* PtRhMg₂ (111) surface (#225), terminated by a half-occupied layer of Pt over Mg: r²SCAN work function 4.27 eV